gas-phase reaction Cu(hfac)(CNMe) → Cu(hfac) + CNMe, CNMe: methyl isocyanide, hfac: hexafluoroacetylacetonato; PBE0-D3(BJ) (remark: this method missed its lab check); bond dissociation enthalpy, ΔH_298: 195.3 kJ mol⁻¹; entropy of reaction, ΔS_rxn (T = 298 K, P = 1 bar): 129 J/(mol K)
a-Ta2O5 with an OH site density of 4.7 sites/nm², reaction [C4H9S]* + MoO2Cl2 → Cl* + [C4H9S]MoO2Cl at a full inhibitor layer of butanethiol (bound by BuSH + OH* → C4H9S* + H2O; 3.1 per nm²), less one molecule per cell,, 1.27 nm² periodic slab, gas held at 10 Pa; transition-state theory on optB88-vdW//r²SCAN+rVV10 (remark: not checked against measurements; one patch of a glass that a learned potential made; the slab has a lower form; with estimated vibrations); Arrhenius activation energy referenced to the adsorbed state at 400 °C: 0.42 eV; log k (base 10, k in s⁻¹) for the surface reaction from the adsorbed state at 400 °C: 9.7; decadic logarithm of the reverse reaction rate constant, k in s⁻¹, at 400 °C: 9.4; Ea for desorption of the gaseous product (Arrhenius, 400 °C): 1.16 eV; base-10 logarithm of the product desorption rate constant in s⁻¹ at 400 °C: 10.9; log10 of the reactive uptake coefficient at 400 °C: -0.6
cyclo[CH(SiCl2)CHCHCHCH](a) → cyclo[CH(SiCl)CHCHCHCH](a) + Cl(a) step on a NbSi2(10-12) slab with Si termination; rev-vdW-DF2 (remark: not checked against measurements); ΔrE for separately adsorbed species: -0.30 eV
oxygen-deficient tetragonal ZrO2 (P42/nmc), 3.12% of O sites vacant with no charge compensation, epitaxially constrained to the polar phase's -2% biaxially strained (111) plane, in its own most stable orientation, Zr32O62 cell; r²SCAN+rVV10; crystal volume per cation-sublattice site: 33.36 Å3; half the trace of the in-plane stress tensor (tensile positive): -2.4 GPa
gaseous [InH2Et]2; PBE0-D3(BJ); shortest In-H distance, centre to ligand: 1.714 Å; longest In–H distance from central atom to ligand: 1.955 Å; interatomic distance between the central indium atom and the carbon atom of the ligand: 2.156 Å; IAO atomic charge at the In centre: 0.60 e; Q_Bader of the central In: 1.13 e; M–M distance, where M is the central atom: 2.967 Å
amorphous indium gallium zinc oxide with an atomic ratio of In:Ga:Zn = 2:2:1, Zn atom (neighbours O at 1.88, 1.94, 2.01 and 2.03 Å; nearest metal In at 2.92 Å; 2.66 Å from the defect) at interstitial H (charge +1; as a hydroxyl; nearest metals Ga at 2.3 Å, Ga at 2.4 Å, Ga at 2.6 Å, Zn at 2.7 Å and In at 2.7 Å); LAK ΔSCF on r²SCAN geometries (remark: not checked against measurements; a learned potential made the glass; without the cell's charged background, about 0.2 eV higher per unit of positive charge); Zn 2p binding energy relative to the average for zinc in the defect-free film: -0.30 eV
InGaZnO4 (amorphous), O atom (bonded to 3 In; 3.43 Å from the defect) at an O vacancy holding one H (charge -1; as H on metal; the missing O was bonded to 3 In and 1 Zn; nearest metals Zn at 1.6 Å, In at 2.0 Å, In at 2.3 Å, In at 2.5 Å and Ga at 3.6 Å); HSE06 on r²SCAN geometries (remark: such values missed their lab check; a learned potential made the glass; metals trap two of the electrons, and in HSE06 such forms are almost never as stable as charge +1); ¹⁷O NMR quadrupolar coupling parameter C_Q: 5.16 MHz
Ca-doped tetragonal (P42/nmc) HfO2 with Ca on 3.12% of cation sites and compensating vacancies on 1.56% of O sites, epitaxially strained to the (111) plane of the polar phase at 0% biaxial strain, in its own lowest-energy orientation, single Hf31CaO63 SQS; r²SCAN+rVV10 (remark: this method missed its lab check; the tetragonal cell is distorted, and is tetragonal only on average; linear only in small fields); average clamped static dielectric constant: 36.8; static permittivity normal to the film at fixed strain, with its fourfold axis at about 55° to the film's normal: 34.7; lowest eigenvalue of the clamped static dielectric tensor: 20.8; median principal value of the static relative permittivity tensor, constant strain: 40.4; maximum principal static dielectric constant, strain-clamped: 49.3
bare (100) face of TiN, C atom (bonded to 3 H and N; one of 2 alike) of intact adsorbed 1,3-dimethylimidazol-2-ylidene, at a coverage of 0.86/nm²; r²SCAN on r²SCAN+rVV10 geometries; Bader atomic charge q(C) in the electronic ground state: 0.37 e
alpha-Al2O3, carbon-on-aluminum substitution (C(Al)), charge state +1, C3 symmetry; r2SCAN meta-GGA; mean C–O distance (defect C to 3 O neighbours): 1.298 Å; total spin moment m_spin: 0 Bohr magnetons
α-quartz SiO2 (P3221), S on O's site next to interstitial H, charge -1; r2SCAN meta-GGA; net Bader charge of one silicon atom located 3.5 Å from the centre of the defect: 3.08 e; avg. Bader charge (2 O sites, 3.5 Å from defect center): -1.62 e; net Bader charge of one oxygen atom located 4.0 Å from the centre of the defect: -1.62 e; net Bader charge of one silicon atom located 4.1 Å from the centre of the defect: 3.23 e; net Bader charge of one oxygen atom located 4.2 Å from the centre of the defect: -1.62 e; net Bader charge of one oxygen atom located 4.5 Å from the centre of the defect: -1.62 e
OH⁻-mediated Ga–As bond scission in the GaAs model cluster Ga(OH)2(H2O)-AsH2 in water, 4 additional explicit water molecules, 1 M etchant, hydrolysis; ωB97M-V/C-PCM//B3LYP-D4 (remark: this method missed its lab check; rough, as its top isn't a saddle; the metal has fewer neighbors than in many solids, so may react far more easily than its film; the metal may hold too few waters; ωB97M-V's barriers on metals are below measured ones); Gibbs energy of activation at 25 °C taken as the largest increase from the reactants or any preceding minimum: 82.2 kJ mol⁻¹; log10(k_Eyring/s⁻¹) per bond at 25 °C with 1 mol/L etchant: -1.6
amorphous indium gallium zinc oxide with an atomic ratio of In:Ga:Zn = 10:1:1, In atom (bonded to 6 O; to 5 O without the defect; 3.52 Å from the defect) at interstitial H (charge -1; as H on metal; nearest metals In at 1.8 Å, In at 1.9 Å, Ga at 3.1 Å, Ga at 3.3 Å and In at 3.3 Å); LAK on r²SCAN geometries (remark: such values missed their lab check, which had only other elements; a learned potential made the glass; usually not the lowest form at this charge; includes a lasting rearrangement of the glass); ¹¹⁵In quadrupolar coupling constant C_Q: -103 MHz
AlF3 in its bulk form (R-3c), etch reaction AlF3(s) + 2 PMe3(g) → AlF3(PMe3)2(g); ωB97M-V//r²SCAN+rVV10 (remark: only r2SCAN+rVV10 has a lab check's verdict); overall ΔE per removed atom: 1.14 eV
amorphous fluorinated silicon oxide (SiOF) with 7 at.% fluorine (simulation cell Si36F8O68), reaction Si-O + NH3 → Si-NH2 + H-O of one molecule with one Si-O bond, for the bond with the lowest-energy transition state found; rev-vdW-DF2 on r²SCAN+rVV10 geometries (remark: barely checked against measurements; the glass is a bond-switching model; probably about 0.2 eV too low, to judge by coupled cluster on molecules; includes the molecule's move from another atom, where it may react more easily); activation barrier ΔE‡ referenced to the molecule's most stable precursor state at the bond: 0.72 eV
adsorbed Sn cluster of size n = 2 on Ti(0001), adsorption only, no surface reaction; RPBE (remark: the same calculation in r2SCAN+rVV10 missed its lab check; the slab's magnetism may be an artefact); energy of the heaped or upright form less the flat-lying form: 2.33 eV
clean Rh(111), HfCl4 adsorbed, 0.99 nm² of surface per supercell; rev-vdW-DF2//r²SCAN+rVV10 (remark: this method missed its lab check on desorption; its electronic state is in doubt; r2SCAN+rVV10's magnetism here may be an artefact); adsorption energy of the intact molecule, negative when bound: -2.13 eV
β-Si3N4, germanium-on-nitrogen substitution (Ge(N)), charge +2, spin 1/2, on the N site with 3 Si at a mean 1.73 Å, about C1 symmetry, nucleus: N with 3 Si at 1.70 to 1.75 Å, 2.83 Å from the atom with the most spin; DD-PBE0 on HSE06 geometries (remark: this charge is never the stable one); ¹⁴N Fermi contact hyperfine constant: 15.4 MHz; axial part b of the ¹⁴N hyperfine interaction (A∥ = a_iso + 2b): 5.64 MHz; e²Qq/h (¹⁴N): -1.81 MHz; Voronoi spin population of the atom: 0.101 electrons
self-trapped holes (peroxide, charge state +2) in amorphous Ga-Zn-O (Ga:Zn = 1:5), on atoms within a few Å of an O site at the top of the valence band, originally bonded to Zn at 1.91 Å, Zn at 1.92 Å, Zn at 2.06 Å, Zn at 2.08 Å, Fermi level at the conduction band minimum, against the perfect film; HSE06 hybrid DFT (remark: a learned potential made the glass; not checked against measurements, and a related check on crystals missed; one site in one model); E^f (q = +2): 4.25 eV
Al3Sc (Pm-3m), zinc-on-scandium substitution (Zn(Sc)); DFT (PBEsol) (remark: not checked against measurements); E_f − E_f,min for Zn sites, Al-rich limit bounded by zero native defect formation energy: 0.11 eV; E_f − E_f,min for Zn sites, Sc-rich limit bounded by zero native defect formation energy: 3.48 eV; formation energy above that of the most favorable Zn site, for chemical potentials at the middle of their allowed range: 1.79 eV
amorphous SiO2 with an orthorhombic Hf0.5Zr0.5O2(100) overlayer, Si atom (bonded to 4 O at 1.60 to 1.68 Å; 2.3 Å from the defect's centre; 2.9 Å into the amorphous SiO2 from the interface) at an O vacancy (charge +2; 4.6 Å into the amorphous SiO2 from the interface) in a stack; PBEsol ΔSCF on HSE06 geometries (remark: atoms' shifts narrowly missed their lab check; one small model of the interface; the alloy is an ordered stand-in; atoms move off their sites; the frozen core made Si's shifts 12% too large in test molecules); EB(Si 2p, with defect) − EB(Si 2p, same atom without defect): 0.44 eV; Si 2p core-level shift in the initial-state approximation, with respect to the same atom in the absence of the defect: 0.60 eV; final-state (screening) contribution to the Si 2p binding energy shift relative to the same atom in the defect-free structure: -0.16 eV
Ga2O3 (amorphous), Ga atom (with a share of the trapped electrons; neighbours O at 1.90, 1.92 and 1.95 Å; nearest metal Ga at 2.51 Å; 1.22 Å from the defect) at an O vacancy (charge 0; the missing O was bonded to 3 Ga; nearest metals Ga at 1.2 Å, Ga at 1.9 Å, Ga at 2.5 Å, Ga at 3.3 Å and Ga at 3.4 Å); LAK on r²SCAN geometries (remark: such values missed their lab check; a learned potential made the glass; includes a lasting rearrangement of the glass); ⁷¹Ga QCC (C_Q): -20.8 MHz; ηQ: 0.65
Al substituting for Hf in a stack of amorphous HfO2 sandwiched between TiN(001) electrodes, with 5.2 nm⁻² of excess O, 3.1 Å from the electrode's outer plane at interface 1, in the amorphous HfO2, at a site bonded to 1 N + 7 O, 8.6×10¹³ per cm²; HSE06 hybrid DFT (remark: one site in one model; the defect moves or rebonds away from this site; includes a wider rearrangement of the stack; a hybrid's energy for a metal is a doubtful reference; not checked against measurements); ΔHf at the electrode Fermi level vs. fcc Al and hcp Hf: 1.92 eV
an isolated pair of neutral Mo and Tl atoms, lowest electronic state found, relative to the separate atoms; scalar-relativistic ωB97M-V (remark: not checked against measurements; lacks spin-orbit coupling, which matters here); interatomic potential at 1.1 Å: 182.8 eV; interatomic potential at 1.2 Å: 120.9 eV; interatomic potential at 1.3 Å: 81.43 eV; interatomic potential at 1.4 Å: 55.48 eV; interatomic potential at 1.5 Å: 37.77 eV; interatomic potential at 1.6 Å: 25.38 eV